Simulation summary

At the r²SCAN+rVV10 level, a neutral sulfur vacancy defect in CdCu2SiTe2S2 [C2] shows a change of the net moment by a vacancy of 0.00 μB.

At the r²SCANh level, a neutral Se vacancy in MgCdSe2 [P-4m2] shows a change of the net moment by a vacancy of 0.00 μB.

At the DFT-r2SCAN level, a neutral O vacancy in LaNiO3 [R-3c] shows a change of the net moment by a vacancy of 2 μB.

According to DFT-r2SCAN, a neutral nitrogen vacancy defect in Hf3ThN5 [Cmcm] has a change of the net moment by a vacancy of 0.00 μB.

According to DFT-r2SCAN, a neutral calcium vacancy defect in AgCa [Cmcm] has a change of the net moment by a vacancy of 0.00 μB.

According to DFT-HSE06, a neutral O vacancy in Ca3Ga3NbSi2O14 [P321] has a change of the net moment by a vacancy of 0.00 μB.

According to DFT-r2SCAN, a neutral O vacancy in Cu6InO8 [Fm-3m] has a change of the net moment by a vacancy of -1.33 μB.

At the DFT-r2SCAN level, a neutral lanthanum vacancy defect in Pd4La3Si4 [Immm] shows a change of the net moment by a vacancy of 0.00 μB.

According to DFT-r2SCAN, a neutral oxygen vacancy defect in Ga2BeSm2O7 [P-421m] (remark: 4f moments left out) has a change of the net moment by a vacancy of 0.00 μB.

According to r²SCAN+rVV10, a neutral copper vacancy defect in Cu5Er4K3Te10 [Pmn21] (remark: 4f moments left out) has a change of the net moment by a vacancy of 0.00 μB.

At the r²SCAN+rVV10 level, a neutral palladium vacancy defect in Pd2S3 [Pmmn] shows a change of the net moment by a vacancy of 0.00 μB.

According to r²SCAN+U, a neutral molybdenum vacancy defect in MoZr2O6 [P-1] has a change of the net moment by a vacancy of -6 μB.

At the DFT-r2SCAN level, a neutral nitrogen vacancy defect in Ti2ON2 [P1] shows a change of the net moment by a vacancy of 0.00 μB.

According to DFT-r2SCAN, a neutral nitrogen vacancy defect in Ti3PtN2 [P63/mmc] has a change of the net moment by a vacancy of 0.00 μB.

At the r²SCAN+U level, a neutral oxygen vacancy defect in Mn2Ni6PbTe3O18 [P63/m] shows a change of the net moment by a vacancy of 0.00 μB.

According to DFT-r2SCAN, a neutral aluminum vacancy defect in Al16Rh7Ti6 [Fm-3m] has a change of the net moment by a vacancy of 0.83 μB.

According to DFT-r2SCAN, a neutral oxygen vacancy defect in Sm3SbO3 [C2/m] (remark: 4f moments left out) has a change of the net moment by a vacancy of 0.00 μB.

At the DFT-HSE06 level, a neutral oxygen vacancy defect in olivine-type calcium orthogermanate shows a change of the net moment by a vacancy of 0.00 μB.

According to DFT-HSE06, a neutral oxygen vacancy defect in TiAg2TeO6 [R3] has a change of the net moment by a vacancy of 0.00 μB.

According to DFT-r2SCAN, a neutral nitrogen vacancy defect in Ga9As8N [P1] (remark: unsure) has a change of the net moment by a vacancy of 0.00 μB.

At the DFT-r2SCAN level, a neutral selenium vacancy defect in PtGeSe [Pca21] shows a change of the net moment by a vacancy of 0.00 μB.

At the DFT-r2SCAN level, a neutral Ta vacancy in Ta6MnAl6 [R-3m] shows a change of the net moment by a vacancy of 0.12 μB.

According to DFT-r2SCAN, a neutral oxygen vacancy defect in AgLaO2 [R-3m] has a change of the net moment by a vacancy of 0.00 μB.

At the DFT-r2SCAN level, a neutral O vacancy in Bi2NiMnO6 [P21/c] shows a change of the net moment by a vacancy of 0.00 μB.

At the DFT-r2SCAN level, a neutral copper vacancy defect in AgCuNd [C2/m] (remark: 4f moments left out) shows a change of the net moment by a vacancy of 0.00 μB.

At the r²SCAN+rVV10 level, a neutral Se vacancy in Cs2Pt3Se4 [Fmmm] shows a change of the net moment by a vacancy of 0.00 μB.

According to DFT-r2SCAN, a neutral copper vacancy defect in ZrCuCsSe3 [Cmcm] has a change of the net moment by a vacancy of 0.00 μB.

According to r²SCAN+rVV10, a neutral zinc vacancy defect in Zn2CdS3 [Cmc21] has a change of the net moment by a vacancy of 0.00 μB.

According to DFT-r2SCAN, a neutral Fe vacancy in Ta3Fe8Ga [P3m1] has a change of the net moment by a vacancy of -0.97 μB.

At the r²SCAN+rVV10 level, a neutral bismuth vacancy defect in BiOS [I4/mmm] shows a change of the net moment by a vacancy of 0.00 μB.

According to DFT-HSE06, a neutral sulfur vacancy defect in Sc2SiS [I41/amd] has a change of the net moment by a vacancy of 1.01 μB.

According to DFT-r2SCAN, a neutral Ba vacancy in BaPd5 [P6/mmm] has a change of the net moment by a vacancy of 0.00 μB.